First-principles data

compound & space group & case & functional & remark & substitution energy [eV] \\
\hline
tetragonal BaAuZn2Ge & I4mm & Cd_Au, substituted fraction x = 1/5 & DFT-LDA & doubtful: it includes the strain energy of another functional's geometry & 0.81 \\
monoclinic Sn2Ge7Si3 & Cm & Al_Sn (next to 3 Ge and 1 Si), substituted fraction x = 1/6 & MS-PBEl & doubtful: it includes the strain energy of another functional's geometry & -0.34 \\
Cu2SO5 & C2/m & N substituting for O (site 3 of 4), 1 in 20 & HSE06 hybrid DFT & - & 4.95 \\
monoclinic ScAl2N3 & Cm & Y_Sc (site 2 of 2), substituted fraction x = 1/6 & SCAN+rVV10 & doubtful: it includes the strain energy of another functional's geometry & 1.12 \\
MnFeSi2 & P4/mmm & Co substituting for Fe, 1 in 8 & r2SCAN meta-GGA & - & -0.57 \\
cubic V6WGe & Pm-3 & Zr_W, substituted fraction x = 1/4 & GGA-PBEsol & - & 1.16 \\
cubic Hf3ZrO & Pm-3m & S_O, substituted fraction x = 1/8 & DFT-LDA & doubtful: it includes the strain energy of another functional's geometry & 3.74 \\
monoclinic LaYRh2Ge4 & C2/m & Pb_Ge (site 2 of 3), substituted fraction x = 1/16 & vdW-DF3-opt2 & doubtful: it includes the strain energy of another functional's geometry & 1.23 \\